ωB97M-V/SMD//B3LYP-D4 run on Ga–O bond scission in Ga(OH)₂(H₂O)–OZn(OH)(H₂O)₂ (cluster model of In-, Ga-, Zn- or Sn-based oxides like IGZO or ITO) by HCl in water, route starting with metal binding of the new group, in 1 M pre-associated etchant with 3 extra explicit solvent waters (remark: this method missed its lab check; the change with temperature is unreliable; the metal has fewer neighbors than in many solids, so may react far more easily than its film; the metal may hold too few waters; ωB97M-V's barriers on metals are below measured ones; forms with a further bridge, which can be much lower, were left out) finished: Gibbs energy barrier at 80 °C (largest rise from the reactants or any minimum reached first) = 37.2 kJ/mol, log10 of the Eyring rate per bond in s⁻¹ (80 °C, 1 mol/L of preassociated etchant) = 7.4
r2SCAN+rVV10 run on wurtzite GaN with In on 8.33% of the cation sites, (0001) film at 0% biaxial strain, one quasi-random Ga44In4N48 cell (remark: not checked against measurements) finished: lattice constant a = 3.207 Å, lattice constant c = 5.217 Å